DFT results

aminated monoclinic HfO2(001) with 3.8 bridging NH2 and 3.8 bridging OH per square nanometre, loss peak (mostly the symmetric N-H stretch of NH2 bonded to two Hf) in the infrared difference spectrum (after less before, reacting groups only, field normal to the surface, 20 cm-1 line width) of the step N-H* + MoO2Cl2 → N-MoO2Cl* + HCl, 1.1 nm² supercell
functional: r²SCAN+rVV10
remark: not checked against measurements; the product may have lower forms
IR intensity loss per cell (equivalent single line of the same peak height): 2.0 km/mol

α-cristobalite SiO2(101) surface with 4.9 single silanol groups per nm², loss peak (mostly the symmetric C-H stretch of CH3 bonded to O) in the infrared difference spectrum (after less before, reacting groups only, field normal to the surface, 20 cm-1 line width) of the step O-Hf(OMe)3* + H2S → O-Hf(OMe)2(SH)* + MeOH (earlier: Hf(OMe)4 monomer binds at O-H and loses OMe as MeOH), 1.6 nm² supercell
functional: r²SCAN+rVV10
remark: not checked against measurements; the product may have lower forms
IR intensity loss per cell (equivalent single line of the same peak height): 53 km/mol